Simulation summary

A (100)-oriented film of titanium dioxide (TiO2) (approximately 9 Å thick, with Se on the outermost O sites) was studied in PBE, where its average nearest-neighbor distance ⟨dNN⟩ equals 2.013 Å, its height difference Δz between the highest and lowest atoms equals 10.43 Å and its substituent–host nearest-neighbor distance in the film equals 2.511 Å.
ordered CdS0.5Se0.5(11-20) (P3m1, No. 156) (film 8.4 angstroms in thickness) was studied in PBEsol, where its surface energy γ equals 0.3 J m⁻².
CaY2Te4 (calcium yttrium telluride) (P2/m, No. 10) was studied in r2SCAN, where its mean atomic volume equals 35 Å^3/atom.
Within HSE06, CaCdZn2O4 (calcium cadmium zinc oxide) (Amm2, No. 38) is found to have a calculated E_gap of 2.4 eV.